Relaxed structures from a DFT study of interstitial H near the interface of amorphous SiO2 on β-Ga2O3(010)

They can include metastable forms and reference structures, such as a clean host or a free molecule. Learned potentials proposed many of the starting structures, and made any amorphous part.

A periodic cell (Ga64O176Si40), relaxed in r2SCAN:
280
Lattice="12.2476 0 0 -2.7362 11.2917 0 0 0 24.9266" pbc="T T T"
O 1.279 3.059 0.136
O 10.024 2.61 0.466
O 8.931 4.966 0.527
Ga 4.104 0.936 0.618
Ga 0.262 4.477 0.604
Ga 6.901 5.178 0.551
Ga 9.896 6.628 0.553
O 5.348 4.34 0.711
O 6.13 1.31 0.794
O 4.581 7.05 0.797
O 8.412 7.89 0.848
O 4.123 9.612 0.812
O 1.149 6.057 0.889
O 0.499 8.73 0.919
O 7.795 10.646 0.864
Ga -2.143 11.11 0.915
O 2.247 0.611 0.999
Ga 5.924 10.431 1.093
Ga 2.9 6.298 1.225
O -1.421 6.775 2.12
Ga 4.558 3.814 2.22
O -0.689 4.1 2.18
Ga 0.435 7.436 2.215
O -2.137 9.74 2.186
O 0.065 1.141 2.267
O 3.828 2.126 2.279
O 6.99 5.887 2.328
Ga 8.309 9.165 2.338
Ga 2.911 9.509 2.302
O 1.853 10.936 2.325
Ga 7.064 1.526 2.405
Ga 1.893 1.749 2.41
O 7.836 3.196 2.387
Ga 9.764 3.396 2.364
Ga 5.724 7.176 2.445
O 2.469 7.697 2.45
O 6.326 8.921 2.376
O 3.218 5.075 2.517
O 8.295 0.175 2.573
Ga 11.272 0.883 3.725
Ga 0.313 4.287 3.736
O 9.267 4.812 3.741
Ga 9.853 6.585 3.714
Ga -1.04 9.924 3.691
O 10.05 2.252 3.807
O 1.577 2.96 3.812
Ga 7.276 4.535 3.781
O 0.923 6.041 3.83
O 8.61 7.933 3.782
O 0.133 8.52 3.785
O 3.979 9.6 3.847
O 2.333 0.394 3.866
Ga 4.313 0.652 3.877
O 6.106 1.303 3.937
O 5.445 3.977 3.853
O 4.745 6.907 3.94
O 7.837 10.441 3.859
Ga 2.904 6.284 4.019
Ga 5.813 10.194 3.98
O -0.018 1.087 5.307
Ga 1.809 1.704 5.32
O 7.775 3.183 5.339
Ga 9.753 3.431 5.33
O -0.666 4.045 5.275
O 7.045 5.696 5.346
O -1.438 6.737 5.286
Ga 0.395 7.345 5.341
Ga 8.389 9.103 5.322
O -2.012 9.703 5.279
Ga 7.144 1.44 5.441
O 3.791 1.968 5.366
Ga 4.43 3.726 5.391
O 2.39 7.6 5.41
O 6.359 8.83 5.374
Ga 2.992 9.369 5.382
O 1.756 10.719 5.399
O 8.345 0.059 5.47
O 3.174 5.076 5.456
Ga 5.807 7.041 5.452
Ga 11.227 0.847 6.825
O 9.99 2.189 6.794
O 1.573 2.868 6.813
Ga 0.352 4.23 6.791
O 9.252 4.715 6.801
Ga 9.795 6.495 6.815
O 8.593 7.884 6.798
Ga -1.03 9.863 6.835
O 2.312 0.348 6.881
Ga 4.281 0.604 6.923
O 6.097 1.187 6.931
Ga 7.249 4.478 6.86
O 0.919 5.989 6.877
O 0.158 8.472 6.897
O 3.977 9.542 6.927
Ga 5.834 10.116 6.923
O 7.861 10.387 6.858
O 5.399 3.905 6.958
Ga 2.936 6.249 6.976
O 4.799 6.838 6.966
Ga 1.8 1.669 8.281
O 7.757 3.076 8.315
Ga 9.765 3.32 8.302
O -0.655 3.943 8.292
Ga 8.359 9.068 8.312
O 8.329 0.039 8.421
O -0.001 0.98 8.36
O 7.126 5.674 8.378
O -1.477 6.63 8.376
Ga 0.368 7.228 8.422
O 2.363 7.571 8.418
O 6.347 8.81 8.391
O -2.037 9.618 8.366
Ga 7.065 1.363 8.482
O 3.777 1.966 8.461
O 3.155 5.056 8.464
Ga 5.847 6.996 8.502
Ga 2.96 9.337 8.459
O 1.731 10.708 8.487
Ga 4.459 3.756 8.592
O 9.342 4.558 9.737
O 8.534 7.792 9.741
O 10.101 2.087 9.815
O 1.458 2.751 9.799
Ga 0.299 4.166 9.825
Ga 11.28 0.736 9.915
Ga 7.38 4.36 9.869
O 0.903 5.887 9.914
Ga 9.735 6.381 9.88
Ga -1.069 9.696 9.931
Ga 5.808 10.135 9.86
O 7.833 10.346 9.86
O 2.278 0.178 9.96
Ga 4.213 0.657 9.984
O 6.03 1.192 10.005
Ga 2.9 6.284 9.963
O 4.796 6.886 9.985
O -0.056 8.212 10.019
O 3.952 9.603 9.977
O 5.533 4.107 10.062
O 7.874 3.096 11.22
Ga 1.774 1.626 11.257
Ga 9.747 3.189 11.288
O 3.496 5.065 11.335
O 2.39 7.551 11.316
Ga 8.138 8.758 11.277
O 3.617 1.857 11.404
O -0.627 3.808 11.411
O 7.247 5.717 11.381
Ga 5.318 5.754 11.357
O 9.921 9.574 11.381
O 8.173 0.127 11.479
O 6.311 9.154 11.497
O 0.062 0.819 11.58
Ga 6.998 1.557 11.555
Ga 0.592 7.157 11.641
Ga 3.074 9.203 11.58
O 9.868 6.155 11.69
O 1.623 10.385 11.813
Ga 3.469 3.506 12.163
O 1.66 3.151 12.535
Si 8.428 6.248 12.467
Si -2.247 10.766 12.481
Si 5.569 10.177 12.57
O -0.031 8.496 12.726
Si 0.317 4.126 12.761
O 0.616 5.676 12.753
O 8.152 7.783 12.813
O 9.826 2.32 12.888
O -0.703 11.073 12.857
O 5.916 1.564 12.979
O 4.159 9.569 12.979
Si 0.549 9.953 12.99
O 5.084 6.308 13.103
O 4.619 3.789 13.697
O 9.043 10.443 13.696
O 8.502 5.315 13.779
O 6.443 10.663 13.812
O -0.372 3.477 14.065
Si 5.741 2.571 14.18
Si 10.537 2.58 14.295
Si 4.55 5.432 14.304
O 1.038 10.016 14.535
O 7.096 3.291 14.581
Si 7.797 10.896 14.649
O 3.004 5.561 14.804
O 10.814 1.145 15.017
Si 8.301 4.281 14.995
O 9.612 3.425 15.308
O 5.055 1.858 15.43
O 5.544 5.494 15.548
O 1.284 7.529 15.606
Si 1.232 9.146 15.887
O 7.69 9.963 15.945
Si 2.321 6.353 16.066
O 7.939 5.018 16.38
O 7.08 7.455 16.423
O 5.167 9.248 16.548
O 2.645 9.575 16.544
Si 6.643 5.933 16.648
O 3.586 7.117 16.747
Si 6.736 8.977 16.793
Si 4.633 2.068 16.96
O 0.12 9.51 17.012
O 3.12 1.527 17.081
O 1.607 5.3 17.102
Si 3.812 8.668 17.182
O 4.692 3.632 17.392
O 5.612 1.254 17.959
O 6.101 5.665 18.153
O 0.823 1.933 18.32
O 10.561 2.251 18.412
O 6.931 9.181 18.364
Si 2.344 1.457 18.495
O 8.007 2.124 18.512
O 8.761 11.046 18.453
Si 1.068 5.536 18.639
Si -0.002 9.74 18.618
Si 5.256 4.41 18.716
O -0.542 5.476 18.765
O 3.732 8.639 18.81
Si 11.74 1.286 18.932
O 1.586 7.033 18.923
O -0.438 11.235 19.007
Si 6.55 1.836 19.147
O -1.131 8.729 19.144
Si 9.288 2.765 19.256
O 9.392 4.368 19.395
O 1.373 9.518 19.442
Si 7.82 10.058 19.352
O 3.102 2.424 19.537
O 6.065 3.321 19.603
Si 2.367 8.255 19.607
O 4.078 4.901 19.7
O 1.585 4.524 19.803
Si 10.566 5.352 19.915
O 9.843 6.749 20.206
O 8.699 9.052 20.222
Si 2.975 3.854 20.3
Si 10.109 8.323 20.321
O 6.517 0.809 20.382
O 6.901 10.912 20.368
O 11.677 1.215 20.567
O 9.286 2.183 20.769
Si 10.185 0.908 21.222
O 2.598 7.844 21.15
O -0.972 4.91 21.319
O 4.293 1.172 21.743
Si 5.743 0.499 21.768
O -1.548 8.742 21.767
O 3.194 3.559 21.879
O 2.966 10.204 22.008
Si 2.491 8.75 22.479
Si 3.463 2.153 22.742
O 10.096 0.661 22.764
O -0.165 2.917 22.815
Si 11.16 4.238 22.769
O 1.985 1.491 22.924
O 6.593 1.138 22.977
O 9.586 3.846 22.985
O 1.046 8.609 23.184
Si -2.088 8.669 23.273
O 8.512 8.832 23.346
O 3.608 8.129 23.528
Si 0.815 2.103 23.817
O 10.437 7.233 23.908
O 7.095 6.448 24.12
O 4.117 2.28 24.186
O -0.785 5.004 24.164
O -1.211 9.771 24.155
Si 7.56 7.969 24.346
O -0.057 0.848 24.419
Si 7.097 1.506 24.421
O 7.591 3.073 24.404
O 1.428 10.762 24.425
Ga 10.316 0.807 24.534
Si 9.11 3.628 24.487
O 6.122 8.823 24.464
Si 0.458 9.498 24.453
O 8.386 0.555 24.784
Si 4.568 8.388 24.753

A periodic cell (Ga128HO352Si80, charge +1), relaxed in HSE06:
561
Lattice="9.5114 11.2917 0 -14.9839 11.2917 0 0 0 24.9266" pbc="T T T"
O 1.178 3.124 0.003
O -1.516 14.379 0.134
O -2.263 2.776 0.367
O -3.488 5.13 0.377
O -5.035 14.014 0.431
O -6.207 16.415 0.364
Ga 0.271 4.561 0.524
O -4.603 10.499 0.51
O 7.624 10.502 0.508
Ga -8.241 16.366 0.544
Ga -5.207 18.031 0.499
Ga -5.545 5.122 0.558
Ga -2.507 15.829 0.577
Ga -2.602 6.779 0.698
Ga -10.879 12.221 0.67
Ga 1.367 12.16 0.687
O -7.636 7.028 0.791
O 4.606 7.042 0.769
O -3.908 8.078 0.844
O -8.257 9.609 0.811
O 4.021 9.634 0.804
O 3.391 12.646 0.818
O -8.871 12.659 0.819
O 2.541 15.427 0.781
O -9.73 15.463 0.782
O -6.571 19.37 0.785
O 1.112 6.122 0.859
O 0.368 8.748 0.947
O -1.608 17.389 0.9
Ga -6.689 10.405 0.999
Ga 5.608 10.393 1.004
Ga -14.404 11.236 1.004
O -0.536 11.938 1.037
O -12.781 12.001 0.998
O -2.213 20.083 0.993
Ga -2.199 11.252 1.062
Ga 2.879 6.452 1.196
Ga 0.145 17.717 1.222
O -0.718 4.179 2.088
O -4.241 18.117 2.068
O -1.535 6.831 2.164
Ga -9.355 9.562 2.229
Ga 2.949 9.581 2.234
O -2.269 9.809 2.221
O -3.457 15.434 2.171
Ga -2.327 18.743 2.225
O -4.97 21.108 2.191
O -0.003 1.203 2.293
O -5.32 5.924 2.283
Ga 0.403 7.484 2.255
O -2.746 12.507 2.34
Ga -10.542 15.146 2.304
Ga 1.718 15.121 2.305
O -8.057 17.199 2.275
Ga -2.495 3.446 2.378
Ga -6.589 7.243 2.413
Ga 5.67 7.226 2.384
O -5.926 8.972 2.374
O 6.347 8.951 2.356
O -10.463 10.98 2.36
O 1.788 10.957 2.353
Ga 4.37 12.848 2.396
Ga -7.899 12.861 2.406
O -11.211 13.437 2.361
O 1.042 13.416 2.367
O -7.149 14.544 2.372
O 5.115 14.538 2.351
Ga -5.235 14.725 2.394
O 3.146 5.173 2.483
O -9.809 7.728 2.505
O 2.413 7.761 2.462
O -6.638 11.512 2.507
O 5.636 11.507 2.513
Ga -13.092 13.052 2.489
Ga -0.847 13.073 2.476
O 0.446 16.447 2.506
Ga -6.707 20.385 2.493
Ga -4.012 9.133 2.553
Ga 0.272 4.336 3.701
O -3.007 4.845 3.735
Ga -1.101 9.959 3.736
Ga -2.458 15.612 3.741
O -5.742 16.135 3.736
Ga -5.102 17.876 3.717
Ga -3.821 21.236 3.715
Ga -1.01 0.91 3.773
O -2.198 2.304 3.803
O 1.51 2.995 3.824
Ga -5.01 4.581 3.772
O 0.858 6.091 3.807
Ga -2.398 6.596 3.801
O 0.03 8.537 3.814
O -8.303 9.663 3.841
O 3.97 9.661 3.842
Ga -3.762 12.22 3.813
O -4.975 13.581 3.835
O -1.202 14.283 3.844
Ga -7.75 15.886 3.762
O -1.864 17.363 3.835
O -2.701 19.808 3.791
O -7.516 6.955 3.936
O 4.72 6.959 3.907
O -3.672 7.916 3.897
O -4.446 10.48 3.896
O 7.828 10.46 3.863
O -12.713 11.705 3.889
O -0.464 11.707 3.897
Ga -10.674 11.989 3.894
Ga 1.57 11.988 3.883
O -8.867 12.632 3.929
O 3.388 12.62 3.912
O -9.581 15.313 3.882
O 2.682 15.295 3.884
O -6.371 19.2 3.86
Ga 2.871 6.35 4
Ga -6.493 10.248 3.957
Ga 5.792 10.234 3.95
Ga 0.139 17.637 4.012
O -0.049 1.111 5.332
Ga -2.52 3.461 5.348
O -0.694 4.086 5.251
O -5.232 5.719 5.343
O -2.064 9.729 5.322
Ga -13.203 13.018 5.349
O -7.233 14.51 5.343
O 5.027 14.5 5.328
O -3.43 15.354 5.282
O -7.976 17.016 5.336
O -4.191 18.033 5.305
O -4.786 21.023 5.303
O 3.148 5.13 5.44
O -1.457 6.756 5.354
Ga -6.467 7.07 5.449
Ga 5.771 7.071 5.425
Ga 0.37 7.383 5.375
O -9.896 7.641 5.411
O 2.348 7.648 5.39
O -5.911 8.862 5.387
O 6.349 8.855 5.366
Ga -3.908 9.129 5.428
Ga -9.277 9.405 5.367
Ga 2.979 9.409 5.36
O -10.51 10.762 5.403
O 1.746 10.763 5.392
O -2.782 12.402 5.357
Ga -7.858 12.768 5.45
Ga 4.395 12.756 5.435
Ga -0.949 13.018 5.353
O -11.229 13.296 5.365
O 1.032 13.292 5.373
Ga -5.266 14.759 5.359
Ga -10.59 15.059 5.416
Ga 1.665 15.056 5.42
Ga -2.366 18.658 5.359
Ga -6.625 20.41 5.391
O -6.664 11.379 5.469
O 5.602 11.377 5.457
O 0.425 16.418 5.452
O -2.265 2.218 6.797
O 1.536 2.895 6.82
Ga 0.32 4.262 6.779
O -3.019 4.74 6.806
O -5.013 13.505 6.811
O -1.19 14.184 6.83
Ga -2.413 15.546 6.801
O -5.758 16.033 6.808
Ga -5.204 17.806 6.833
O -6.402 19.195 6.837
Ga -1.046 0.864 6.853
Ga -5.019 4.501 6.863
O 0.901 6.015 6.875
Ga -2.478 6.516 6.876
O -3.678 7.902 6.864
O 0.124 8.498 6.925
O -8.303 9.562 6.924
O 3.953 9.563 6.915
Ga -1.062 9.887 6.873
Ga -6.454 10.133 6.929
Ga 5.805 10.133 6.917
O -4.42 10.412 6.894
O 7.835 10.407 6.871
O -12.693 11.662 6.889
O -0.441 11.66 6.895
Ga -10.72 11.911 6.934
Ga 1.533 11.914 6.923
Ga -3.786 12.162 6.873
O -8.908 12.509 6.934
O 3.349 12.508 6.923
Ga -7.761 15.797 6.856
O -1.835 17.299 6.885
O -2.616 19.779 6.908
Ga -3.793 21.174 6.858
Ga 2.919 6.274 6.98
O -7.463 6.861 6.97
O 4.779 6.864 6.951
O -9.61 15.22 6.965
O 2.646 15.217 6.97
Ga 0.182 17.568 6.985
Ga -2.497 3.333 8.314
O -0.67 3.966 8.288
Ga -13.207 12.985 8.286
Ga -0.956 12.985 8.292
O -7.242 14.377 8.316
O 5.011 14.377 8.311
Ga -5.237 14.624 8.321
O -3.406 15.246 8.305
Ga -6.648 20.378 8.348
O -0.016 0.99 8.371
O -5.144 5.682 8.382
O -1.491 6.642 8.419
Ga 0.359 7.243 8.447
O -9.904 7.586 8.423
O 2.347 7.589 8.415
O -5.927 8.821 8.408
O 6.323 8.821 8.39
Ga -3.919 9.089 8.373
O -2.06 9.632 8.402
O -6.694 11.331 8.432
O 5.56 11.332 8.421
O -2.749 12.278 8.385
O -7.885 16.974 8.374
O -4.229 17.929 8.389
Ga -2.383 18.53 8.436
O -4.793 20.927 8.387
O 3.149 5.077 8.461
Ga -6.422 7.005 8.511
Ga 5.824 7.006 8.492
Ga -9.304 9.35 8.465
Ga 2.949 9.354 8.457
O -10.523 10.732 8.488
O 1.734 10.738 8.48
Ga -7.94 12.669 8.486
Ga 4.312 12.669 8.478
O -11.232 13.279 8.464
O 1.02 13.282 8.464
O 0.412 16.369 8.467
Ga -10.539 15.067 8.601
Ga 1.71 15.071 8.603
O -2.923 4.563 9.742
O -5.658 15.854 9.743
O -2.14 2.098 9.817
O 1.428 2.753 9.806
Ga 0.279 4.174 9.829
O -3.733 7.796 9.778
O -4.881 13.384 9.825
O -1.303 14.042 9.816
Ga -2.458 15.46 9.844
O -6.467 19.091 9.756
Ga -0.974 0.736 9.929
Ga -4.876 4.358 9.871
O 0.898 5.889 9.913
Ga -2.538 6.383 9.91
Ga -6.461 10.137 9.875
Ga 5.79 10.138 9.862
O -4.439 10.359 9.869
O 7.812 10.36 9.851
Ga -3.711 12.027 9.941
Ga -7.608 15.649 9.867
O -1.845 17.177 9.923
Ga -5.272 17.677 9.885
Ga -3.818 20.988 9.949
Ga 2.893 6.281 9.974
O -7.463 6.872 9.997
O 4.788 6.872 9.983
O -0.058 8.223 10.037
O -8.315 9.596 9.988
O 3.934 9.599 9.982
Ga -1.081 9.697 9.962
O -12.715 11.469 9.973
O -0.46 11.466 9.977
Ga -10.791 11.973 9.976
Ga 1.46 11.987 9.963
O -8.971 12.489 10.008
O 3.282 12.493 10.002
Ga 0.152 17.571 9.979
O -2.803 19.508 10.025
O -9.453 15.401 10.057
O 2.793 15.401 10.06
O -7.114 14.37 11.21
O 5.134 14.372 11.209
Ga -2.512 3.179 11.295
O 3.499 5.044 11.332
O -9.872 7.538 11.326
O 2.383 7.542 11.322
Ga -4.122 8.734 11.326
Ga -13.225 12.917 11.258
Ga -0.972 12.91 11.265
Ga -5.249 14.464 11.304
O 0.759 16.333 11.338
Ga -9.665 17.025 11.346
Ga -6.855 20.028 11.304
O -0.643 3.812 11.415
Ga -6.938 5.733 11.362
O -5.008 5.702 11.384
O -2.353 9.573 11.4
O -11.388 13.153 11.404
O 0.866 13.15 11.405
O -3.382 15.094 11.427
O -7.732 16.995 11.373
O -5.089 20.867 11.386
O -5.933 9.161 11.514
O 6.318 9.165 11.498
O -6.834 11.403 11.495
O 5.415 11.407 11.484
O 0.06 0.807 11.59
Ga -9.188 9.191 11.593
Ga 3.063 9.196 11.592
O -2.675 12.097 11.596
Ga -7.998 12.84 11.556
Ga 4.249 12.842 11.555
O -2.398 6.144 11.709
Ga 0.591 7.153 11.658
O -5.123 17.457 11.687
Ga -2.154 18.433 11.654
O -10.642 10.354 11.833
O 1.611 10.35 11.856
Ga -11.536 14.792 12.187
Ga 0.712 14.787 12.19
O 1.641 3.144 12.538
Si -3.837 6.219 12.482
Si -2.259 10.756 12.505
O -1.094 14.429 12.545
Si -6.559 17.52 12.466
Si -4.993 22.047 12.496
Si -6.69 10.166 12.586
Si 5.564 10.17 12.573
O -0.062 8.475 12.737
O -2.798 19.767 12.724
Si 0.299 4.117 12.766
O 0.605 5.662 12.752
O -4.117 7.745 12.845
Si -2.437 15.4 12.778
O -2.134 16.946 12.76
O -6.851 19.045 12.827
O -2.422 2.311 12.891
O -12.963 11.047 12.876
O -0.717 11.049 12.881
O -5.161 13.595 12.9
O -8.09 9.541 12.984
O 4.168 9.542 12.979
Si -11.717 9.922 12.997
Si 0.528 9.923 13.011
O -9.067 12.842 12.982
O 3.179 12.839 12.983
O -7.144 6.24 13.123
O 5.124 6.247 13.104
O -3.226 10.431 13.71
O -10.376 15.037 13.713
O 1.866 15.029 13.722
O -5.954 21.717 13.703
O -3.76 5.26 13.769
O -5.821 10.643 13.834
O 6.436 10.654 13.815
O -6.467 16.567 13.758
O -0.383 3.466 14.069
O -3.117 14.742 14.078
Si -9.238 13.833 14.191
Si 2.999 13.82 14.199
Si -1.713 2.559 14.298
Si -4.455 13.846 14.309
Si -10.414 16.679 14.301
Si 1.821 16.668 14.321
O -11.207 9.966 14.531
O 1.012 9.974 14.554
O 4.349 14.542 14.604
O -7.891 14.572 14.579
Si -4.468 10.871 14.672
Si 7.786 10.876 14.657
O 3.022 5.551 14.764
O 0.28 16.829 14.808
O -1.434 1.124 15.015
Si -3.954 4.244 14.996
O -4.188 12.412 15.033
Si -6.682 15.556 14.989
O -2.644 3.392 15.314
O -5.381 14.693 15.317
O -9.889 13.097 15.442
O 2.33 13.083 15.443
O -6.719 5.401 15.578
O 1.296 7.481 15.601
O -9.453 16.717 15.565
O -1.43 18.775 15.62
Si -10.998 9.099 15.875
Si 1.226 9.092 15.887
Si 2.361 6.328 16.037
O -4.564 9.927 15.962
O 7.673 9.942 15.953
Si -0.379 17.617 16.078
O -4.297 5.002 16.369
O -5.241 7.403 16.381
O -7.034 16.314 16.36
O -7.974 18.716 16.396
O -9.587 9.548 16.52
O 2.631 9.543 16.54
O 5.162 9.277 16.598
Si -8.353 17.185 16.649
Si -5.616 5.875 16.654
O -8.629 7.111 16.741
O 3.617 7.112 16.706
O -7.056 9.274 16.658
Si -5.494 8.923 16.814
Si 6.724 8.948 16.796
O 0.111 9.42 17.015
O -12.116 9.453 16.989
Si -10.332 13.284 16.967
Si 1.89 13.268 16.97
O 1.705 5.247 17.074
O -11.849 12.748 17.051
O 0.367 12.752 17.064
O -1.054 16.545 17.116
Si -8.433 8.659 17.198
Si 3.806 8.654 17.178
O -10.264 14.842 17.406
O 1.988 14.82 17.422
O 2.82 12.414 17.979
O -9.383 12.459 17.981
O -6.118 5.57 18.166
O -8.866 16.881 18.158
O 0.826 1.831 18.283
O -1.707 1.967 18.311
O -1.906 13.136 18.346
O -5.179 9.004 18.38
O 6.971 9.078 18.367
O -4.436 13.328 18.405
O -3.391 10.888 18.499
O 8.873 10.854 18.505
Si -12.631 12.659 18.456
Si -0.384 12.652 18.488
O 5.255 13.12 18.481
O -6.984 13.265 18.549
O -0.497 5.322 18.582
Si 1.117 5.444 18.589
Si -0.01 9.643 18.615
Si -12.282 9.653 18.587
Si -9.696 15.617 18.724
Si 2.588 15.582 18.734
O -3.209 16.613 18.743
Si -1.601 16.728 18.653
O -8.558 8.623 18.815
O 3.704 8.583 18.799
Si -0.471 1.123 18.896
O 1.57 6.943 18.945
Si -3.213 12.436 18.945
O -0.445 11.137 18.989
O -12.69 11.153 18.976
O -1.13 18.225 18.982
O -3.94 19.942 19.033
Si -2.969 2.547 19.118
O -2.852 4.154 19.097
O -1.133 8.619 19.125
Si -8.45 13.021 19.18
Si 3.793 12.953 19.154
Si -5.682 13.894 19.253
Si -4.343 9.906 19.384
Si 7.868 9.912 19.376
O -5.53 15.494 19.359
O -10.943 9.411 19.457
O 1.348 9.423 19.459
O -11.873 13.614 19.504
O 0.407 13.582 19.534
Si -1.723 5.173 19.617
Si -9.898 8.197 19.625
Si 2.358 8.175 19.609
O -8.889 14.528 19.608
O 3.436 14.484 19.57
O -10.881 16.089 19.708
O 1.609 4.43 19.763
O -1.064 15.708 19.799
O 1.437 16.037 19.762
O -2.495 6.554 19.861
Si -4.374 16.504 19.86
O -5.111 17.901 20.105
Si -2.141 8.071 20.227
Si 2.993 3.745 20.271
O -3.478 8.932 20.321
O 6.947 10.816 20.348
Si 0.303 15.004 20.31
Si -4.861 19.47 20.251
O -6.295 20.173 20.278
O -5.296 10.768 20.357
O -8.529 12.004 20.419
O 3.708 11.96 20.413
O -0.553 1.144 20.533
O -3.283 12.389 20.579
O 6.583 13.415 20.689
O -5.677 13.335 20.777
O -1.053 4.733 21.054
O -9.591 7.825 21.148
O 2.643 7.776 21.133
Si -4.774 12.064 21.205
Si 7.463 12.132 21.159
O -3.684 16.101 21.285
O -4.16 19.874 21.647
O -1.487 8.13 21.705
Si 3.014 11.626 21.84
Si -9.232 11.675 21.843
O -10.745 12.224 21.822
O 1.503 12.176 21.845
O -11.782 14.697 21.839
O 0.506 14.656 21.877
O -9.018 10.111 22.178
O 3.219 10.058 22.162
Si -1.116 4.167 22.527
Si 2.895 8.526 22.536
Si -9.378 8.584 22.548
O -4.867 11.765 22.743
O 7.32 11.919 22.704
Si -11.562 13.304 22.737
Si -3.854 15.484 22.747
O -0.327 2.812 22.788
Si 0.705 13.263 22.773
O -13.091 12.732 22.897
O -2.997 14.121 22.855
O -5.442 15.13 22.941
O -2.667 4.047 22.972
O -8.447 12.522 22.971
O 3.82 12.452 22.968
O -0.82 12.715 22.977
O -8.15 7.735 23.24
O 4.143 7.696 23.196
Si -1.831 8.54 23.205
Si -4.599 19.998 23.178
O -3.369 9.096 23.413
O -6.138 20.596 23.365
O -10.7 8.435 23.463
O 1.607 8.352 23.504
O -0.459 5.149 23.72
Si 0.74 2.076 23.778
H -0.884 6.089 23.78
O -0.78 9.607 23.756
O -4.635 18.557 23.846
Si -1.964 13.381 23.858
O -3.579 20.991 23.939
O -5.851 6.271 24.064
O -1.752 7.163 24.081
O -3.545 16.296 24.106
O -8.573 17.525 24.06
Si -6.943 7.427 24.23
Si 5.336 7.398 24.21
O -10.951 13.507 24.184
O 1.346 13.451 24.21
O -6.015 8.804 24.287
O 6.254 8.778 24.273
O 4.784 14.431 24.317
Si -3.248 3.755 24.427
Ga 7.467 12.243 24.44
Ga -4.778 12.252 24.45
Si -7.96 12.878 24.419
Si 4.289 12.855 24.41
O -7.47 14.451 24.394
Si -5.954 15.029 24.443
O -0.151 0.867 24.478
Si -11.532 9.44 24.476
Si 0.717 9.379 24.452
O 1.536 10.723 24.491
O -10.709 10.787 24.478
O -2.881 12.158 24.52
Si -4.449 9.09 24.587
Si -7.164 20.386 24.565
O -6.641 11.952 24.768
O 5.625 11.97 24.794
